formula  system  method  remark  solute energy relative to that at its most favourable site in bulk Cu (negative values indicate a segregation tendency) [eV]
interstitial N at the asymmetric 52.2° grain boundary (3 -4 0)/(2 -11 10) (Σ75) in fcc Cu  site ranked 2 of 90 from the most stable by a learned potential, 1.04 solute atoms per nm²  GGA-PBEsol  not checked against measurements; may depend on the cell's size  -0.75